Computed values

trimethylgallium (TMG) on pristine GaSb(110), coverage 0.63 per nm², reacted: split into GaC2H6 (on Sb) and CH3 (on Ga), 1 Ga-C bond opened
functional: ωB97M-V//r²SCAN+rVV10
remark: the same calculation in r2SCAN+rVV10 missed its lab check; other products may be lower
energy change on reactive adsorption of the gas-phase molecule (negative if exothermic): -1.35 eV

NF₃ on the wurtzite ZnO (10-10) surface, bare, coverage 0.75 per nm², reacted: split into NF (on O) and 2 × F (on Zn), 2 F-N bonds opened
functional: rev-vdW-DF2//r²SCAN+rVV10
remark: not checked against measurements; other products may be lower
energy change on reactive adsorption of the gas-phase molecule (negative if exothermic): -2.76 eV

Si₂H₆ over fluorinated rutile TiO₂(110) bearing F at 5.2 nm⁻² in terminal and 5.2 nm⁻² in bridging sites, coverage 0.87 per nm², reacted: split into SiH2F2 (with F2 from the surface, unbound) and SiH4 (unbound), 1 Si-H and 1 Si-Si bonds opened and 1 Si-H bond formed
functional: rev-vdW-DF2//r²SCAN+rVV10
remark: not checked against measurements; electrons probably enter the slab's conduction band, so it's sensitive to the cell and method; depends on the slab's thickness; the surface is metastable, as it has a lower form; other products may be lower
energy change on reactive adsorption of the gas-phase molecule (negative if exothermic): -2.58 eV

ZnEt2 adsorbed on bare β-Si3N4(10-10), coverage 0.76 per nm², reacted: split into ZnC2H5 (on N) and C2H5 (on Si), 1 Zn-C bond opened
functional: ωB97M-V//r²SCAN+rVV10
remark: not checked against measurements; other products may be lower
energy change on reactive adsorption of the gas-phase molecule (negative if exothermic): -5.29 eV

Hf(NMe2)4 adsorbed on GaN(10-10), with one F on each top Ga and one H on each top N, coverage 1.01 per nm², reacted: HfC8H25N4 (with H from the surface, on F)
functional: HSE06-D3//r²SCAN+rVV10
remark: not checked against measurements; other products may be lower
energy change on reactive adsorption of the gas-phase molecule (negative if exothermic): -2.36 eV

WF₆ on the bare niobium (110) surface, coverage 0.81 per nm², reacted: split into WF4 (on Nb) and 2 × F (on Nb), 2 W-F bonds opened
functional: vdW-DF2
remark: the same calculation in r2SCAN+rVV10 missed its lab check; other products may be lower
energy change on reactive adsorption of the gas-phase molecule (negative if exothermic): -5.03 eV

O₂ adsorbed on the clean TaC(100) surface, coverage 0.78 per nm², reacted: split into 2 × O (on Ta), 1 O-O bond opened
functional: vdW-DF2
remark: the same calculation in r2SCAN+rVV10 missed its lab check; other products may be lower
energy change on reactive adsorption of the gas-phase molecule (negative if exothermic): -7.04 eV